Computed values

* diamond cubic Si (#227), C–Cl defect pair (C_Si–Cl_i), charge -1, Cs but nearly C3v symmetry, local vibrational mode: the highest of 3: HSE06 at r2SCAN's lattice ω_harm (64-site cell, 1 k-point) 729 cm^-1
* SiO2 (amorphous, surface OH: 4.1 nm⁻²), band of the antisymmetric C-H stretch of CH2 bonded to C and Si (mixed with the antisymmetric C-H stretch of CH2 bonded to two C; one mode per cell) at the reacting site after the step O-H* + Si(nPr)(OMe)3 → O-Si(nPr)(OMe)2* + MeOH, cell area 1.5 nm²: r2SCAN+rVV10 (remark: such values missed their lab check in r2SCAN+rVV10; one small patch, and a learned potential made the glass; the product may have lower forms) ν̃_harm 3028 cm^-1, Morse-estimated fundamental ν01 2898 cm^-1, harmonic vibrational frequency upon H-to-D isotopic substitution 2241 cm^-1
* monoclinic HfO2, Si–vacancy defect pair (Si_Hf–V_Hf), charge -4, C1 symmetry, local vibrational mode: the highest of 3: r2SCAN (remark: its lab check passed, but had no case like this) ν_harm 1106 cm^-1, harmonic vibrational frequency with silicon-30 substituted for the defect's silicon-28 atom 1092 cm^-1, harmonic wavenumber after ¹⁶O → ¹⁸O isotopic substitution of one oxygen atom 1.58 Å from the defect's silicon 1085 cm^-1
* β-Si3N4(0001) with NH2 and NH coverages of 6.0 and 6.0 nm⁻², band of the N-C stretch of CH3 bonded to N (mixed with the C-C stretch of CH3 bonded to C; the 2nd highest in wavenumber of 3 such; one mode per cell) at the reacting site after the step N-H* + Hf(NEtMe)4 → N-Hf(NEtMe)3* + HNEtMe, cell area 1.5 nm²: rev-vdW-DF2 (remark: such values missed their lab check in r2SCAN+rVV10; the product may have lower forms) ν̃_harm 1021 cm^-1